DFT results

Task: estimate the an independent-particle absorption spectrum (r2SCAN+rVV10, shifted to HSE06's gap) result for Si2Cl3F (space group Cm).
Answer: birefringence (λ = 589 nm) 0.449, n at 589 nm 1.93 and calculated energy of the absorption threshold above the fundamental gap 0.12 eV

Q: What does an independent-particle absorption spectrum (r2SCAN+rVV10, shifted to HSE06's gap) give for CuKCO3 (space group P2_1/m)?
A: The birefringence (λ = 589 nm) is 0.297, the n at 589 nm is 1.84 and the calculated energy of the absorption threshold above the fundamental gap is 0.56 eV.

Q: What does an independent-particle absorption spectrum (r2SCAN, shifted to HSE06's gap) give for Ba3Ti3O12B2 (space group P31m)?
A: The birefringence (λ = 589 nm) is 0.102, the n at 589 nm is 2.06 and the calculated energy of the absorption threshold above the fundamental gap is 0.45 eV.

Task: estimate the an independent-particle absorption spectrum (r2SCAN+rVV10, shifted to HSE06's gap) result for CsBr4Cl (space group Cmcm).
Answer: birefringence (λ = 589 nm) 0.913, n at 589 nm 2.20 and calculated energy of the absorption threshold above the fundamental gap 0.42 eV